DFT results

Ba2IrPt3Ge4 [No. 115], Pt_{i} (q = 0) defect, 30-atom supercell, referenced to the pure elements by r2SCAN+SOC (remark: doubtful: it includes the strain energy of another functional's geometry) -> defect formation enthalpy ΔHf 1.22 eV